Calculations on cubic Nb$_3$Al$_2$C(110) on zinc-blende BN(110) with r²SCAN+rVV10 with HSE06 band edges (remark: this method failed a lab check: a barrier's change between two metals on one substrate) yield a Schottky barrier Φ$_n$ of 2.85 eV and a Schottky barrier Φ$_p$ of 2.94 eV. With r²SCAN with hybrid band edges, we obtain for the Be$_2$La$_2$O$_5$–GaN interface (remark: a learned potential made the glass; this method failed a lab check: barrier for electrons) a conduction band offset E$_c$(Be$_2$La$_2$O$_5$) − E$_c$(GaN) of 1.857 eV. With r²SCAN+rVV10 with HSE06 band edges, we obtain for the ZrSiTe/ML MoS$_2$ junction (remark: this method failed a lab check: a barrier's change between two contacts, against spectra) a Schottky barrier Φ$_n$ of 0.786 eV and a Schottky barrier Φ$_p$ of 1.292 eV. With r²SCAN+rVV10 with HSE06 band edges, we obtain for I4/mmm Mn3Ga(001) on Fm-3m MgSe(100) (remark: this method failed a lab check: a barrier's change between two metals on one substrate) a Schottky barrier Φ$_n$ of -0.08 eV and a Schottky barrier Φ$_p$ of 2.61 eV.